DFT results

Ti5C4O in R-3m; r²SCAN+D3(BJ); E_f -1.5 eV atom⁻¹
Ti4Ni5Ga in P4/mmm, tetragonal; LDA (remark: doubtful: it includes the strain energy of another functional's geometry); E_f -0.4 eV atom⁻¹
LaZnAg3Si2 in Amm2; PBEsol; E_f -0.4 eV atom⁻¹
Ag5Au3 in P4/mmm, tetragonal; r²SCAN; E_f 0.0 eV atom⁻¹
Sn3TiTe8 in C2/m, monoclinic; r²SCAN+rVV10 (remark: doubtful: it includes the strain energy of another functional's geometry); E_f -0.3 eV atom⁻¹
TeAsI in C2/m, monoclinic; RPA@r²SCAN; E_f -0.2 eV atom⁻¹
Pt3Se4Te2 in Cm, monoclinic; rMS-RPBEl (remark: doubtful: it includes the strain energy of another functional's geometry); E_f -0.3 eV atom⁻¹
CoPtPd2Si4 in Pm, monoclinic; PBEsol; E_f -0.7 eV atom⁻¹
zirconium monogermanide (ZrGe) in F-43m, cubic; PET-OMAD-S (machine-learned potential); E_f 0.3 eV atom⁻¹
Cs2InBiI6 in R-3, rhombohedral; LDA (remark: doubtful: it includes the strain energy of another functional's geometry); E_f -1.2 eV atom⁻¹
In2Sc3BN6 in Pm, monoclinic; HSE06 (remark: doubtful: it includes the strain energy of another functional's geometry); E_f -0.9 eV atom⁻¹
hexagonal niobium diboride; PBEsol; E_f -0.8 eV atom⁻¹; vs measured: formation enthalpy = -246.9 kJ/mol (hexagonal)
V2RhPt in P4/mmm, tetragonal; PBEsol; E_f -0.5 eV atom⁻¹
Cu2FeAlO4 in P-31m, trigonal; GAM (remark: doubtful: it includes the strain energy of another functional's geometry); E_f -1.2 eV atom⁻¹
CsSnTe2 in I4/mcm; SevenNet-l3i5 (machine-learned potential); E_f -0.6 eV atom⁻¹
Cr2ZnN in P63/mmc, hexagonal; HSE06; E_f 0.4 eV atom⁻¹